AuInSn (space group P42/mmc); PBEsol; lowest optical phonon at the zone centre (negative if imaginary): 49.46 cm⁻¹; resistivity from phonons at 300 K (in the basal plane): 12.52 μΩ cm; resistivity from phonons at 300 K (along c): 13.68 μΩ cm; electron-phonon coupling constant λ: 0.460; electrons' mean free path at 300 K: 10.50 nm
PtIn2 (space group Fm-3m); MACE-MPA-0 (machine-learned potential); lowest optical phonon at the zone centre (negative if imaginary): 126.8 cm⁻¹
K$_4$FrBr$_5$ (space group Immm, #71), uniaxial strain ε = +1.2% along [010]; r²SCAN; lowest optical phonon at the zone centre (negative if imaginary): 26.09 cm⁻¹; mean electronic relative permittivity: 2.456; long-wavelength refractive index (mean over directions): 1.567
Zn$_2$HgSeTe$_2$ (space group Imm2, #44), ε = +1% along [010], all other strain components zero; HSE06; lowest optical phonon at the zone centre (negative if imaginary): 30.94 cm⁻¹
Si3Ge2Sn (space group I-4m2), at 1 GPa; PBEsol; lowest optical phonon at the zone centre (negative if imaginary): 60.07 cm⁻¹; mean lattice thermal conductivity at 300 K: 22.36 W/(m K); lattice thermal conductivity across the c axis at 300 K: 26.21 W/(m K); mean lattice thermal conductivity at 300 K with a single isotope of each element: 24.57 W/(m K)
BFCl$_2$ (space group Cmcm, #63), at a pressure of 3 GPa; rVV10; lowest optical phonon at the zone centre (negative if imaginary): 59.54 cm⁻¹
Sc4GaN5 (space group I4/m); PET-OMat-S (machine-learned potential); lowest optical phonon at the zone centre (negative if imaginary): 61.03 cm⁻¹
B-vanadium(V) oxide (space group C2/c, #15), (010) in-plane biaxial strain of +3%; r²SCAN; lowest optical phonon at the zone centre (negative if imaginary): 67.85 cm⁻¹; mean electronic relative permittivity: 7.619; long-wavelength refractive index (mean over directions): 2.760 [measured: unstrained V2O5 (Pmmn): electronic permittivity 4, refractive index 2.42]
AlNiRuNb (space group I-4m2, #119), at a pressure of 8 GPa; r²SCAN; lowest optical phonon at the zone centre (negative if imaginary): 162.9 cm⁻¹
PtPd$_2$Cs$_2$Se$_4$ (space group Fmmm, #69), (010) in-plane biaxial strain of +1.5%; PBEsol; lowest optical phonon at the zone centre (negative if imaginary): 42.18 cm⁻¹
PtMo (space group Pmma, #51), uniaxial strain ε = -1% along [001]; HSE06; lowest optical phonon at the zone centre (negative if imaginary): 102.0 cm⁻¹
SnCdCu$_2$Se$_3$Te (space group Cm, #8), (010) in-plane biaxial strain of -0.5%; r²SCAN; lowest optical phonon at the zone centre (negative if imaginary): 46.15 cm⁻¹
InCu$_4$Ca (space group F-43m, #216); BLYP; lowest optical phonon at the zone centre (negative if imaginary): 95.27 cm⁻¹
orthorhombic CsPbBr3 (space group Pnma), -0.8% uniaxial strain along [001]; PBEsol; lowest optical phonon at the zone centre (negative if imaginary): 18.98 cm⁻¹; mean electronic relative permittivity: 4.102; long-wavelength refractive index (mean over directions): 2.025
In2Ga5As7 (space group R3m); PBEsol; lowest optical phonon at the zone centre (negative if imaginary): 29.07 cm⁻¹
Au$_2$BaGeSe$_4$ (space group I222, #23); PBEsol; lowest optical phonon at the zone centre (negative if imaginary): 21.30 cm⁻¹; mean lattice thermal conductivity at 300 K: 0.611 W/(m K); mean lattice thermal conductivity at 300 K with a single isotope of each element: 0.613 W/(m K)
PbBrI (space group R-3m, #166), (0001) in-plane biaxial strain of -2%; PET-OMAD-S+D3(BJ) (machine-learned potential); lowest optical phonon at the zone centre (negative if imaginary): 19.06 cm⁻¹
ordered Ge$_{0.6}$Si$_{0.4}$ (space group I4$_1$/amd, #141); HSE06; lowest optical phonon at the zone centre (negative if imaginary): 70.96 cm⁻¹
Cu3Au-type InNi$_3$, uniaxial strain ε = -1.2% along [001]; MACE-MPA-0 (machine-learned potential); lowest optical phonon at the zone centre (negative if imaginary): 118.4 cm⁻¹
ordered In$_{0.5}$Ga$_{0.5}$As$_{0.5}$Sb$_{0.5}$ (space group P2$_1$/m, #11); r²SCAN; lowest optical phonon at the zone centre (negative if imaginary): 22.41 cm⁻¹
C40 tantalum digermanide; HSE06; lowest optical phonon at the zone centre (negative if imaginary): 77.22 cm⁻¹
GaLa$_4$PS$_2$ (space group P2/m, #10); PET-OMat-S (machine-learned potential); lowest optical phonon at the zone centre (negative if imaginary): 77.16 cm⁻¹
SrPbCd2O2S2 (space group P3m1), in the unit cell of SrPbZn2O2S2; rVV10; lowest optical phonon at the zone centre (negative if imaginary): 30.11 cm⁻¹
carbon dioxide (space group R-3c, #167), at a pressure of 1 GPa; HSE06+D3(BJ); lowest optical phonon at the zone centre (negative if imaginary): 28.17 cm⁻¹